DFT results

PBEsol run on Nb2Mo2CN3 in P2/m finished: density of states N(E) averaged over approximately EF ± 0.2 eV = 0.272 states/eV per atom, shear modulus (VRH average) = 208.9 GPa, modulus of elasticity (Hill average) = 524.2 GPa, VRH Poisson's ratio = 0.254, polycrystalline longitudinal elastic wave velocity vl = 8.482 km s⁻¹, vt (polycrystal) = 4.868 km s⁻¹
PBEsol run on niobium nitride (Nb₄N₅) in I4/m, Hf substituting for Nb, 6.25% Hf-doped finished: density of states N(E) averaged over approximately EF ± 0.4 eV = 0.230 states/eV per atom
PET-MAD-S 1.6 (machine-learned potential) run on intermetallic Mg₃Pt₄Zn in C2/m, Ca substituting for Mg (next to 8 Pt and 4 Zn), site fraction 1/12 finished: ΔE_sub = 0.7 eV
DD-RSH-CAM run on cesium bismuth selenide (CsBiSe₂) in R3̄m, Sn substituting for Bi, site fraction 1/7 finished: theoretical max. energy gap near EF = 0.820 eV, theoretical gap between the highest occupied and lowest unoccupied levels = 0.767 eV, net μ_spin per cell = 1 Bohr magnetons, largest single-site spin moment (m_max) = 0.219 Bohr magnetons
BLYP run on vanadium tin germanide (V₃Sn₅Ge) in C2 finished: theoretical E_gap = 0.0 eV
HSE06 run on intermetallic Zr₃In, slab model of the (0001) surface, thickness of about 10 Å, with substitution of the outermost In by Sn finished: theoretical E_gap = 0.0 eV
LDA run on intermetallic Sc₃Cu₂Ga₃ in Cmcm, Ge substituting for Ga (10-fold site), site fraction 1/18 (remark: doubtful: it includes the strain energy of another functional's geometry) finished: ΔE_sub = -0.3 eV
r2SCAN run on Y₈GaTe₄S₃ in R3̄m, P substituting for Te (site 1 of 2), site fraction 1/8 finished: a-axis length = 8.231 Å, unit-cell parameter c = 20.70 Å, mean distance between the dopant and its 6 nearest neighbours = 2.876 Å, relative change in mean atomic volume = -1.851 %
r²SCAN+SOC run on intermetallic Mg₂Ir₃Zn₆ in C2/m finished: enthalpy of formation = -0.3 eV atom⁻¹
r²SCAN+rVV10 run on intermetallic Pd₈AuSn₂ (001) in Immm, film 12.0 angstroms in thickness finished: theoretical E_gap = 0.0 eV
HSE12s run on intermetallic CaMgAl in C2/m, neutral Mg-on-Al antisite, 36-site supercell finished: density of states N(E) averaged over approximately EF ± 0.4 eV = 0.472 states/eV per atom
TASK run on calcium tin selenide (Ca₂SnSe₄) in Pbam, (010) facet, film 17.5 angstroms in thickness finished: ionisation energy = 5.3 eV
LDA run on tolovkite (IrSbS) in P2₁3, F substituting for S, site fraction 1/8 finished: theoretical gap between the highest occupied and lowest unoccupied levels = 0.000 eV
PBEsol run on intermetallic ScHfZr₂ (001) in Pnma, film 19.2 angstroms in thickness finished: WF = 3.2 eV
r2SCAN run on Ti₂NAs (112̄0) in R3m, film 9.4 angstroms in thickness finished: density of states N(E) averaged over approximately EF ± 0.2 eV = 0.435 states/eV per atom
HSE12s run on intermetallic CaSc₂In₃ (101) in P4/mmm, film 13.6 angstroms in thickness finished: WF = 3.5 eV
r2SCAN run on CoPt4Ni3Si8 in Pm, neutral Pt vacancy (site 1 of 4), 32-atom cell finished: density of states N(E) averaged over approximately EF ± 0.4 eV = 0.252 states/eV per atom
LDA run on zinc oxide (ZnO) in R3m, (112̄0) facet, film 6.4 angstroms in thickness finished: ionisation energy = 6.0 eV [experiment: ZnO (P63mc): ionisation energy = 7.92 eV]
PBEsol run on AgIn2Te3I in Cm finished: enthalpy of formation = -0.3 eV atom⁻¹
r2SCAN run on Ta2Mo3 in P4/mmm, (110) surface, 4.5 Å film finished: average distance from each atom to its closest neighbor = 2.620 Å, film thickness measured between the outermost atomic centers = 2.154 Å, min. internuclear distance = 2.531 Å
rev-vdW-DF2 run on orthorhombic Ti₃Sn (010), film 10.4 angstroms in thickness finished: density of states N(E) averaged over approximately EF ± 0.2 eV = 1.416 states/eV per atom
HSE06 run on magnesium mercury zinc telluride (MgHg₃ZnTe₅) in R3m, (112̄0) facet, film 4.5 angstroms in thickness finished: average distance from each atom to its closest neighbor = 2.699 Å, film thickness measured between the outermost atomic centers = 2.877 Å, min. internuclear distance = 2.583 Å
HSE06 run on CsRbNa₂SeS in Imm2 finished: enthalpy of formation = -1.2 eV atom⁻¹
HSE06 run on intermetallic PdNiCuSn in I4̄m2, Ga substituting for Sn, site fraction 1/8 finished: density of states N(E) averaged over approximately EF ± 0.4 eV = 0.298 states/eV per atom